Calculated properties

formula & symmetry & system & theory & remark & result \\
\hline
the reaction Ru(EtCp)(dmpd)(g) + 25 H2O(g) → Ru(s) + 11 CO2(g) + 3 CO(g) + 35 H2(g) & - & dmpd: 2,4-dimethylpentadienyl & CCSD(T) with measured sublimation enthalpies & - & reaction enthalpy at 298 K 13.73 eV \\
Os$_2$Al$_3$ & I4/mmm & free-standing [110] nanowire (d = 0.44 nm), modeled as a periodic Al$_3$Os$_2$ cell of 5 atoms & RPBE on rescaled r2SCAN geometries & this method missed its lab check on elements' work functions; partly reconstructed from the ideal cut & work function Φ 4.15 eV \\
the gas-phase dissociative electron attachment e⁻ + ScCl3(PH3) → ScCl2(PH3)⁻ (as loosely held pieces) + Cl & - & - & ωB97M-V//ωB97X-D3(BJ) & not checked against measurements & thermochemical threshold at 0 K 4.35 eV \\
gaseous PtCl(CO)2 & - & name: dicarbonylchloroplatinum & binary-encounter-Bethe (BEB) theory on G0W0 levels//ωB97X-D3(BJ) & not checked against measurements & maximum total electron-impact ionization cross section 15.6 Å²; electron impact energy at maximum σ$_{ion}$ 80 eV \\
sapphire (alumina) & - & Ge-for-Al substitution adjacent to a Ge-for-Al substitution (Ge$_{\mathrm{Al}}$–Ge$_{\mathrm{Al}}$), charge +1, spin 1/2, about C3 symmetry, nucleus: Al with 6 O at 1.83 to 2.01 Å, 3.7 Å from the atom with the most spin, mean of 3 alike & PBEsol on HSE06 geometries & this charge is never the stable one; the isotropic part lacks core polarization & ²⁷Al Fermi contact coupling A$_{iso}$ 7.04 MHz; b(²⁷Al) = (A$_∥$ − A$_{iso}$)/2 0.61 MHz \\
amorphous In-Zn-O with In:Zn = 1:5 & - & O atom (bonded to 4 Zn; 2.62 Å from the defect) at interstitial H (charge -1; as H on metal; nearest metals Zn at 1.6 Å, Zn at 1.6 Å, Zn at 2.6 Å, Zn at 2.7 Å and Zn at 2.9 Å) & r2SCAN & such values missed their lab check; a learned potential made the glass; the structure isn't a minimum in HSE06; usually not the lowest form at this charge; includes a lasting rearrangement of the glass & ¹⁷O quadrupolar coupling constant C_Q 2.62 MHz; asymmetry parameter η of the electric field gradient tensor 0.49 \\
bilayer of a-HfO$_2$ on top of a-SiO$_2$ & - & Hf atom (bonded to 5 O at 1.93 to 2.36 Å; 4.0 Å from the defect's centre; 0.7 Å into the amorphous HfO2 from the interface) at an O vacancy with added H (charge +3; 0.9 Å into the amorphous HfO2 from the interface) in a stack & r2SCAN ΔSCF on HSE06 geometries & atoms' shifts narrowly missed their lab check; one small model of the interface; includes a wider rearrangement of the stack; atoms move off their sites; the passivant doesn't stay bonded at the defect; the frozen core made Hf's shifts 21% too large in test molecules & Hf 4f core-level shift with respect to the mean binding energy in the interior of a-HfO$_2$ without the defect 1.01 eV \\
pristine ($\bar{1}$11) facet of m-HfO$_2$ & - & surface Hf atom (bonded to 6 O, and to N of the adsorbate; 0.8 Å below the adsorbate-free surface's top heavy atom; one of 2 alike) beside intact adsorbed SiH2(NHtBu)2, adsorption density 0.76 nm⁻² & r2SCAN ΔSCF on r2SCAN+rVV10 geometries & its lab check passed, but had no case like this; its calibration, in a metal, may not carry over; at best metastable, as a reacted form is lower; less sure for a transition metal in a compound & Hf 4f7/2 core-level binding energy (CLBE, from the surface's pre-adsorption vacuum level, aligned to one measured peak) 21.53 eV \\
indium phosphide & - & P-on-In antisite adjacent to an O-for-P substitution (P$_{\mathrm{In}}$–O$_{\mathrm{P}}$), charge +3, C3v symmetry, local vibrational mode: the 3rd highest of 5 found about its light atoms & RPBE at r2SCAN's lattice & may lie within the host's longitudinal optical band & vibrational wavenumber in the harmonic approximation using a cell with 64 sites and a single k point 355 cm-1 \\
V_Si near the interface of HfO$_2$/SiO$_2$ on Si(001) & - & 3.0 Å inside the Si from Si/SiO$_2$ interface 1 (top (001) face of Si), site with 4 bonds to Si & r2SCAN & one site in one model; a nearby site is lower; a lower state of another sort isn't counted; not converged with the cell's size; the same calculation in HSE06 missed its lab check & effective electron correlation energy, U_eff, of the defect in charge state 0 0.29 eV; effective electron correlation energy, U_eff, of the defect in charge state -1 0.34 eV \\
fluorinated monoclinic HfO2(-111), with 18.3 F per nm² & - & reaction Hf* + F* + Htfac(g) → Hf(tfac)* + HF(g) (tfac = trifluoroacetylacetonate) at a top Hf atom (originally bonded to 6 F; already out on the surface, 6.3 Å from its lattice site), in a rebuilt form of the surface, 1.31 nm² cell & rev-vdW-DF2//r2SCAN+rVV10 & not checked against measurements; the surface has many rebuilt forms, and lower ones may exist; the surface is metastable, as it has a lower form & reaction energy for uptake of the ligand -0.77 eV \\
the reaction SiH2I2* → SiH2I* + I* on Si-terminated IrSi(011) (axes b < a < c) precovered with 2.5 CH2CHCH2 per nm² & - & 1.57 nm² cell & rev-vdW-DF2 & this method missed its lab check on clean surfaces' barriers; any barrier to entering the layer is left out; the saddle is mainly another motion than the bond's breaking & E$_{TS}$ relative to the gas-phase reactant 0.28 eV \\